Computed values

We ran r²SCAN on the (01-15) surface plane of Hf2BN (R-3m, #166) and found that its surface energy is 2.40 J/m2. We ran r2SCAN+rVV10 on BiSbO3(SeO4) (P-3, #147) and found that its bulk modulus is 57 GPa. We ran r2SCAN+rVV10 on MnIn17Ga18As35S (Pm, #6) and found that its density is 5.45 g/cm³, its energy above competing phases is 37 meV/atom, its cohesive energy is 3.35 eV/atom and its states at Fermi level is 0.00 per eV per atom. When ordered Na0.5Li0.5GdMgSiO4F2 (I4_1/acd, #142) is calculated with HSE06, the theoretical band gap is 6.43 eV.